First-principles data

cubic BaZrO₃ [Pm3̄m], (110) plane strained biaxially by +2.4%, remaining dimensions unchanged by DFT-PBE → energy relative to the unstrained cell 17.91 meV/atom, mean in-plane stress, positive in tension 7.628 GPa
α-GaPO₄, -1.5% strain along the [112̄0] axis, no transverse cell relaxation by PET-OMAD-S (machine-learned potential) → energy relative to the unstrained cell 0.569 meV/atom, uniaxial stress, positive in tension -0.916 GPa
wurtzite InSb [P6₃mc], +1% (0001) biaxial strain by TPSS → energy relative to the unstrained cell 1.633 meV/atom, mean in-plane stress, positive in tension 0.800 GPa
ordered ZnGa₀.₅In₁.₅O₄ [R3̄m], -2.4% (0001) biaxial strain by DFT-r2SCAN → energy relative to the unstrained cell 13.91 meV/atom, mean in-plane stress, positive in tension -7.689 GPa